Simulation summary

## BeO(10-10) [P6_3mc] grown on SrAgP(10-10) [P6_3/mmc]
r2SCAN+rVV10 with HSE06 band edges results
valence band offset Ev(BeO) − Ev(SrAgP): -5.19 eV
conduction band offset Ec(BeO) − Ec(SrAgP): 3.46 eV

## RbTbS2(10-14) [R-3m] grown on AlSb(110) [F-43m]
r2SCAN+rVV10 with HSE06 band edges results
remark: 4f levels left out
valence band offset Ev(RbTbS2) − Ev(AlSb): -1.60 eV
conduction band offset Ec(RbTbS2) − Ec(AlSb): -0.02 eV

## Si3Ge(110) [P-4m2] [diamond structure (100)] grown on Sb2Se3(100) [Pnma]
r2SCAN+rVV10 with HSE06 band edges results
valence band offset Ev(Si3Ge) − Ev(Sb2Se3): -0.17 eV
conduction band offset Ec(Si3Ge) − Ec(Sb2Se3): -0.68 eV

## LiOH(001) [P4/nmm] grown on RuGe(100) [P2_13]
r2SCAN+rVV10 with HSE06 band edges results
valence band offset Ev(LiOH) − Ev(RuGe): -3.64 eV
conduction band offset Ec(LiOH) − Ec(RuGe): 1.99 eV

## CdSnAs2(110) [I-42d] grown on InGaAs2(100) [P-4m2] [zincblende (110)]
r2SCAN+rVV10 with HSE06 band edges results
remark: not checked against measurements
valence band offset Ev(CdSnAs2) − Ev(InGaAs2): 0.00 eV
conduction band offset Ec(CdSnAs2) − Ec(InGaAs2): -0.37 eV

## ZnGeP2(100) [I-42d] grown on Ba4Sb2O(001) [I4/mmm]
r2SCAN+rVV10 with HSE06 band edges results
valence band offset Ev(ZnGeP2) − Ev(Ba4Sb2O): -0.35 eV
conduction band offset Ec(ZnGeP2) − Ec(Ba4Sb2O): 0.56 eV

## InSe(0001) [P-6m2] grown on InSiTe3(0001) [P-31m]
r2SCAN+rVV10 with HSE06 band edges results
valence band offset Ev(InSe) − Ev(InSiTe3): -0.15 eV
conduction band offset Ec(InSe) − Ec(InSiTe3): 0.08 eV

## I-42d AgInS2(110) on F-43m ZnSe(110)
HSE06 results
remark: not checked against measurements
valence band offset Ev(AgInS2) − Ev(ZnSe): -0.06 eV
conduction band offset Ec(AgInS2) − Ec(ZnSe): -0.95 eV

## SrZnO2(001) [Pnma] grown on BaGeO3(001) [P2_12_12_1]
r2SCAN+rVV10 with HSE06 band edges results
valence band offset Ev(SrZnO2) − Ev(BaGeO3): 1.27 eV
conduction band offset Ec(SrZnO2) − Ec(BaGeO3): -0.38 eV

## HfZrO4(001) [P-1] [baddeleyite (001)] grown on Rb2S3(010) [Cmc2_1]
r2SCAN+rVV10 with HSE06 band edges results
valence band offset Ev(HfZrO4) − Ev(Rb2S3): -2.16 eV
conduction band offset Ec(HfZrO4) − Ec(Rb2S3): 0.82 eV

## CdTe(100) [F-43m] grown on Y2SiO5(10-1) [C2/c]
r2SCAN+rVV10 with HSE06 band edges results
valence band offset Ev(CdTe) − Ev(Y2SiO5): 3.10 eV
conduction band offset Ec(CdTe) − Ec(Y2SiO5): -2.17 eV

## P2O5(100) [Pnma] grown on SiO2(01-11) [P3_221]
r2SCAN+rVV10 with HSE06 band edges results
valence band offset Ev(P2O5) − Ev(SiO2): -0.89 eV
conduction band offset Ec(P2O5) − Ec(SiO2): -1.14 eV

## KI(100) [Fm-3m] grown on BaSrTi2O6(110) [I4mm] [perovskite (100)]
r2SCAN+rVV10 with HSE06 band edges results
valence band offset Ev(KI) − Ev(BaSrTi2O6): 1.53 eV
conduction band offset Ec(KI) − Ec(BaSrTi2O6): 2.94 eV

## Ca3GeO(121) [Imma] grown on AlGaAs2(100) [P-4m2] [zincblende (110)]
r2SCAN+rVV10 with HSE06 band edges results
valence band offset Ev(Ca3GeO) − Ev(AlGaAs2): 1.33 eV
conduction band offset Ec(Ca3GeO) − Ec(AlGaAs2): 0.19 eV

## Ga2O3(01-12) [R-3c] grown on Ta3N5(110) [Cmcm]
r2SCAN+rVV10 with HSE06 band edges results
valence band offset Ev(Ga2O3) − Ev(Ta3N5): -2.19 eV
conduction band offset Ec(Ga2O3) − Ec(Ta3N5): 0.20 eV

## Pm-3m BaSnO3(110) on C2/m AlWO4(20-1)
r2SCAN+rVV10 with HSE06 band edges results
valence band offset Ev(BaSnO3) − Ev(AlWO4): -0.65 eV
conduction band offset Ec(BaSnO3) − Ec(AlWO4): -0.39 eV

## Ag2GeO3(011) [P2_12_12_1] grown on SnSe(100) [Pnma]
r2SCAN+rVV10 with HSE06 band edges results
valence band offset Ev(Ag2GeO3) − Ev(SnSe): -1.15 eV
conduction band offset Ec(Ag2GeO3) − Ec(SnSe): -0.89 eV

## P4mm BaTiO3(100) on F-43m SiC(110)
r2SCAN+rVV10 with HSE06 band edges results
valence band offset Ev(BaTiO3) − Ev(SiC): -1.68 eV
conduction band offset Ec(BaTiO3) − Ec(SiC): -0.62 eV

## F-43m AlP(110) on Pnma MoO3(100)
r2SCAN+rVV10 with HSE06 band edges results
valence band offset Ev(AlP) − Ev(MoO3): 2.07 eV
conduction band offset Ec(AlP) − Ec(MoO3): 1.14 eV

## F-43m CdSe(110) on F-43m ScNiSb(110)
r2SCAN+rVV10 with HSE06 band edges results
valence band offset Ev(CdSe) − Ev(ScNiSb): -1.77 eV
conduction band offset Ec(CdSe) − Ec(ScNiSb): -0.74 eV

## MgAl2O4(110) [Fd-3m] grown on HfGeTe4(010) [Cmc2_1]
r2SCAN+rVV10 with HSE06 band edges results
valence band offset Ev(MgAl2O4) − Ev(HfGeTe4): -3.34 eV
conduction band offset Ec(MgAl2O4) − Ec(HfGeTe4): 3.27 eV

## RuSb2(010) [Pnnm] grown on MgF2(110) [P4_2/mnm]
r2SCAN+rVV10 with HSE06 band edges results
valence band offset Ev(RuSb2) − Ev(MgF2): 6.23 eV
conduction band offset Ec(RuSb2) − Ec(MgF2): -2.88 eV

## Fm-3m ScN(100) on I41/a HfGeO4(001)
r2SCAN+rVV10 with HSE06 band edges results
valence band offset Ev(ScN) − Ev(HfGeO4): 3.97 eV
conduction band offset Ec(ScN) − Ec(HfGeO4): -1.35 eV

## Sc2O3(110) [Ia-3] grown on C(110) [Fd-3m]
r2SCAN+rVV10 with HSE06 band edges results
valence band offset Ev(Sc2O3) − Ev(C): -2.18 eV
conduction band offset Ec(Sc2O3) − Ec(C): -1.80 eV

## ZnSnP2(110) [I-42d] grown on AlInAs2(100) [P-4m2] [zincblende (110)]
HSE06 results
remark: not checked against measurements
valence band offset Ev(ZnSnP2) − Ev(AlInAs2): -0.20 eV
conduction band offset Ec(ZnSnP2) − Ec(AlInAs2): 0.11 eV

## YScO3(001) [Pnma] grown on CaCN2(11-20) [R-3m]
r2SCAN+rVV10 with HSE06 band edges results
valence band offset Ev(YScO3) − Ev(CaCN2): -0.48 eV
conduction band offset Ec(YScO3) − Ec(CaCN2): 0.97 eV

## InGaSb2(100) [P-4m2] [zincblende (110)] grown on La2Hf2O7(110) [Fd-3m]
r2SCAN+rVV10 with HSE06 band edges results
valence band offset Ev(InGaSb2) − Ev(La2Hf2O7): 3.49 eV
conduction band offset Ec(InGaSb2) − Ec(La2Hf2O7): -2.30 eV

## MoTe2(0001) [P6_3/mmc] grown on SnO2(100) [P4_2/mnm]
r2SCAN+rVV10 with HSE06 band edges results
valence band offset Ev(MoTe2) − Ev(SnO2): 2.90 eV
conduction band offset Ec(MoTe2) − Ec(SnO2): 1.26 eV

## Sr2Si(001) [Pnma] grown on ThOTe(001) [P4/nmm]
r2SCAN+rVV10 with HSE06 band edges results
valence band offset Ev(Sr2Si) − Ev(ThOTe): 0.79 eV
conduction band offset Ec(Sr2Si) − Ec(ThOTe): 1.04 eV

## Pnma CaZrO3(100) on Cmc21 Bi2GeO5(110)
r2SCAN+rVV10 with HSE06 band edges results
valence band offset Ev(CaZrO3) − Ev(Bi2GeO5): -0.71 eV

## CaZn2As2(0001) [P-3m1] grown on GaAs(111)B [F-43m]
r2SCAN+rVV10 with HSE06 band edges results
valence band offset Ev(CaZn2As2) − Ev(GaAs): 0.79 eV
conduction band offset Ec(CaZn2As2) − Ec(GaAs): 0.70 eV

## InAs(110) [F-43m] grown on AgInSe2(110) [I-42d]
HSE06 results
remark: not checked against measurements
valence band offset Ev(InAs) − Ev(AgInSe2): 0.49 eV
conduction band offset Ec(InAs) − Ec(AgInSe2): -0.11 eV